First-principles data

formula	case	theory	remark	initial-state chemical shift of the In 1s binding energy from its mean in the defect-free film [eV]	defect-induced initial-state shift in the In 1s binding energy of the same atom [eV]
amorphous InGaZnO4 (cooled at 3 K/ps)	In atom (bonded to 7 O; 3.69 Å from the defect) at interstitial H (charge +1; as a hydroxyl; nearest metals Zn at 2.4 Å, Zn at 2.4 Å, In at 2.5 Å, Ga at 2.6 Å and Ga at 2.9 Å)	r²SCAN	not checked against measurements; a learned potential made the glass; includes a lasting rearrangement of the glass; without the cell's charged background, about 0.2 eV higher per unit of positive charge; with the core hole its sign may differ	-0.19	0.08